Computed values

We ran HSE06 on Ba2Ag2S2Se in C2/m and found that its theoretical minimum vertical band gap is 2.036 eV.
When a (101)-oriented Cd2GeSe4 surface in I-42m, tetragonal (d_slab = 21.0 Å) is calculated with HISS, the theoretical minimum vertical band gap is 2.845 eV.